DFT results

At the r2SCAN+rVV10 level, NaCl-type LaBi(100)/orthorhombic SrCO$_{3}$(101) shows a shortest interfacial contact distance of 2.51 Å and an interfacial dipole of 1.57 eV.
At the r2SCAN+rVV10 with HSE06 band edges level, the cubic NbN(100)/orthorhombic AlO$_{2}$H(100) interface (remark: this method failed a lab check: a barrier's change between two metals on one substrate) shows a φ$_{Bn}$ of 2.84 eV and a φ$_{Bp}$ of 5.01 eV.